First-principles data

SrAg2Ga3 in P6/mmm was studied in PET-OMat-S (machine-learned potential), where its formation energy from the elements equals -0.27 eV/atom.